Task: estimate the result of a mean-field microkinetic model on r2SCAN+rVV10//rev-vdW-DF2 (worse than guessing on published processes) for Mo deposition on an Mo(111) substrate by thermal ALD with sequential exposures to Mo(C6H6)2 and then HCOOH (doses: 10 Pa for 2 s then 100 Pa for 10 s, with 5 s purges) (remark: this model missed its lab check; the model has no sink for the precursor's carbon, so any that stays limits growth; saturation is unsure, as dense layers rebuild the surface; no growth of Mo, with solid MoO2 favoured; that may be false, as this functional puts deposition too far uphill).
Answer: net Mo growth per cycle (100 °C) 0.00 atoms/nm² and net Mo growth per cycle (200 °C) 0.020 atoms/nm²

Q: What does a mean-field microkinetic model on optB88-vdW//rev-vdW-DF2 (worse than guessing on published processes) give for thermal MoSi2 ALD on Si-terminated hexagonal MoSi2(10-11) using a MoBr4/SiH3N(CH3)2 pulse sequence (doses: 10 Pa for 2 s then 100 Pa for 10 s, with 5 s purges) (remark: this model missed its lab check; growth from the precursor alone may be false; some by-products' volatility is assumed; saturation is unsure, as dense layers rebuild the surface; no growth of MoSi2, with solid MoBr2 favoured; that may be false, as this functional puts deposition too far uphill)?
A: The net Mo growth per cycle (100 °C) is 0.00 atoms/nm² and the net Si growth per cycle (100 °C) is 0.00 atoms/nm².